First-principles data

We ran r²SCAN on rock-salt zinc(II) oxide (space group Fm-3m, #225) (uniaxially strained by +1.5% along [001], zero transverse strain) and found that its total energy per atom referenced to zero strain is 1.688 meV atom⁻¹ and its σ_uniaxial (tensile > 0) is 3.507 GPa.

When niobium vanadium nitride (NbVN2) (space group Imm2, #44) (under uniaxial strain of +2.4% in the [001] direction) is calculated with SevenNet-l3i5 (machine-learned potential), the total energy per atom referenced to zero strain is 4.416 meV atom⁻¹ and the σ_uniaxial (tensile > 0) is 5.862 GPa.

We ran GFN1-xTB (tight binding) on SnGeSi6 (space group P-42m, #111) (biaxially strained by -1.2% in the (001) plane) and found that its total energy per atom referenced to zero strain is 2.558 meV atom⁻¹ and its average in-plane normal stress (+ tensile, − compressive) is -1.484 GPa.

When SrIn2O4 (space group Pnma) (-1.2% uniaxial strain along [001]) is calculated with GGA-PBEsol, the total energy per atom referenced to zero strain is 1.058 meV atom⁻¹ and the σ_uniaxial (tensile > 0) is -2.119 GPa.

When PbCdSn2Te4 (space group P2/m) (-2.4% uniaxial strain along [001], other dimensions held) is calculated with LDA, the total energy per atom referenced to zero strain is 4.834 meV atom⁻¹ and the σ_uniaxial (tensile > 0) is -2.088 GPa.

We ran MACE-MPA-0 (machine-learned potential) on ZrNbGe2Sb2 (space group P4mm) (-3% biaxial strain in the (001) plane) and found that its total energy per atom referenced to zero strain is 34.41 meV atom⁻¹ and its average in-plane normal stress (+ tensile, − compressive) is -9.508 GPa.

We ran GGA-PBEsol on cesium thallium fluoride (Cs3TlF4) (space group R3m, #160) ((0001) in-plane biaxial strain of +2%, no out-of-plane cell relaxation) and found that its total energy per atom referenced to zero strain is 3.008 meV atom⁻¹ and its average in-plane normal stress (+ tensile, − compressive) is 0.889 GPa.

When hexagonal perovskite Ta4Ba5O15 ((0001) in-plane biaxial strain of +3%, no out-of-plane cell relaxation) is calculated with PET-OMAD-S+D3(BJ) (machine-learned potential), the total energy per atom referenced to zero strain is 23.94 meV atom⁻¹ and the average in-plane normal stress (+ tensile, − compressive) is 8.603 GPa.